First-principles data

step SiH₄* + Br* → SiH₃* + HBr* on the Si-terminated (112) facet of the tetragonal phase of MoSi₂ by r2SCAN+rVV10//rev-vdW-DF2 (remark: not checked against measurements) → reaction energy (each species adsorbed separately) 0.73 eV
single N-for-O substitution in an amorphous oxide with cation composition In:Ga:Zn = 2:2:1, EF at the CB minimum, chemical potentials set to half the N₂ and O₂ energies, oxygen site previously 1.84 Å from Ga, 2.02 Å from Zn and 2.09 Å from In by HISS (remark: a learned potential made the glass; not checked against measurements, and a related check on crystals missed; one site in one model) → formation energy (charge +1) 6.18 eV, formation energy (charge -1) 4.09 eV
the reaction CH3Br* → CH3* + Br* on Si-terminated Mo3Si(110) by rev-vdW-DF2 (remark: not checked against measurements) → reaction energy (each species adsorbed separately) -1.25 eV
InGaZnO₄ quenched into the amorphous state at 3 K ps⁻¹, O atom (neighbours In at 2.06 Å (which has 5 O), In at 2.12 Å (5 O), In at 2.20 Å (6 O); 2.49 Å from the defect) at interstitial H (charge -1; as H on metal; nearest metals Zn at 1.7 Å, In at 1.8 Å, In at 2.8 Å, Ga at 3.3 Å and Zn at 3.5 Å) by HSE06 on r2SCAN geometries (remark: such values missed their lab check; a learned potential made the glass; usually not the lowest form at this charge) → quadrupole coupling C_Q of ¹⁷O 6.24 MHz, field-gradient asymmetry η 0.26
θ-Al2O3 (C2/m), vacancy of Al, charge -2, spin 1/2, on the Al site with 4 O at a mean 1.77 Å, about Cs symmetry, nucleus: O with 2 Al at 1.89 to 1.90 Å, with the most spin by DFT-HSE06 → net p spin on the atom (in its PAW sphere) 0.712 electrons
β-Si3N4(0001) with 6.0 OH and 6.0 NH per nm², carrying the product of O-H* + MoO2(acac)2 → O-MoO2(acac)* + Hacac, H2 adsorbed, 1.50 nm² supercell by transition-state theory on HSE06-D3(BJ)//r2SCAN+rVV10 (remark: not checked against measurements; the slab has a lower form) → log10 of the rate constant of molecular desorption in s⁻¹ (150 °C) 12.5, log10 of the rate constant of molecular desorption in s⁻¹ (250 °C) 12.5, log10 of the rate constant of molecular desorption in s⁻¹ (350 °C) 12.4, log10 of the rate constant of molecular desorption in s⁻¹ (450 °C) 12.3
bare Cu(110), reaction [C4H9S]* + Hf(NMe2)4 → NMe2* + [C4H9S]Hf(NMe2)3 (Hf(NMe2)4 = tetrakis(dimethylamido)hafnium) at a full inhibitor layer of butanethiol (bound by BuSH → C4H9S* + ½ H2; 5.6 per nm²), less one molecule per cell,, 1.08 nm² cell, gas at 10 Pa by transition-state theory on r2SCAN+rVV10 (remark: not checked against measurements; a higher saddle may lie on the way; a surface atom is drawn up, over an unknown barrier; an inhibitor lifts off the surface, over an unknown barrier; from a constrained structure, not a true saddle; the true top may be higher; with estimated vibrations) → log10 of the prefactor of the reaction from the adsorbed state in s⁻¹ (250 °C) 9.9, log10 of the rate constant of the reaction from the adsorbed state in s⁻¹ (250 °C) -14.6
zirconium(IV) silicate (I4₁/amd), substitutional antimony impurity at the zirconium site by r2SCAN with HSE06 band edges (remark: a further charge may be stable; this method missed its lab check) → highest stable charge 1 e, lowest stable charge -1 e
elementary step SiClN(C(CH₃)(NCH₃))(CH₃)* → SiCl* + Me-amd* on CoSi(100) with mixed Co/Si termination, Me-amd: N,N'-dimethylacetamidinate by rev-vdW-DF2 (remark: this method missed its lab check) → activation barrier from the adsorbed reactant 0.02 eV
the reaction RuH(PF2)2(PF3)* → RuH(PF2)(PF3)* + PF2* on Ru(0001) by rev-vdW-DF2 (remark: this method puts whole depositions too far uphill) → reaction energy (each species adsorbed separately) 0.24 eV
interstitial H in amorphous In-Zn oxide (In:Zn = 1:1), charge -1, with H bonded to Zn at 1.66 Å, In at 1.88 Å, and 2.62 Å from the nearest O by DFT-r2SCAN (remark: a learned potential made the glass; this method's wavenumbers just missed their lab check) → highest harmonic wavenumber of H 1600 cm-1, Bader charge of H -0.43 e
one Mn atom on free-standing monolayer InSe with one Se vacancy in the upper face by r2SCAN+rVV10 (remark: this method missed its lab check) → binding energy (at its deepest site, against the free atom, positive if bound) 2.74 eV, energy relative to the free atom (at the transition state for passing through) -1.10 eV, energy relative to bulk Mn (at its deepest site) 0.72 eV, energy relative to bulk Mn (at the transition state for passing through) 2.36 eV, energy relative to an adatom on the pristine sheet (at its deepest site) -2.02 eV, energy relative to an adatom on the pristine sheet (at the transition state for passing through) -0.38 eV
Ga₂O₃ in the amorphous phase, O atom (bonded to 3 Ga; 3.19 Å from the defect) at interstitial H (charge +1; as a hydroxyl; nearest metals Ga at 2.4 Å, Ga at 2.5 Å, Ga at 2.6 Å, Ga at 2.7 Å and Ga at 3.2 Å) by DFT-r2SCAN (remark: such values missed their lab check; a learned potential made the glass) → quadrupole coupling C_Q of ¹⁷O 5.89 MHz, field-gradient asymmetry η 0.58
diamond cubic Si (Fd-3m), N on Si's site next to a vacancy of Si, net spin 0 μB at charge +1 and 1 μB at charge 0 by HISS (remark: the carrier changes its orbital on the way; such barriers missed their lab check, and real ones can be far lower) → Marcus capture barrier (electron capture at charge +1) 1.20 eV, classical capture barrier from the configuration-coordinate curves (hole capture at charge 0) 0.23 eV, Marcus capture barrier (hole capture at charge 0) 0.03 eV
TiSi2 (Fddd), antisite disorder, long-range order parameter 0.51, where 1 is ordered and 0 random by DFT-PBEsol (remark: the lattice partly rebuilt itself on relaxing; a cell changed shape, which a film might not allow; not fully relaxed) → density 3.95 g/cm³, volume change from the perfect crystal with as many sites (uncertain by 0.5 points or more) 5.8 %
reaction Ti(CH3)(NH3)Cp2* → Ti(CH3)(NH2)Cp2* + H* on N/Ti-terminated TiN(100) by rev-vdW-DF2 → N-H distance in the transition state (breaking bond) 1.39 Å, magnitude of the transition state's imaginary frequency (rigid slab) 1226 cm-1, net Bader charge on the adsorbate in the transition state 0.06 e, zero-point correction to the forward barrier -0.15 eV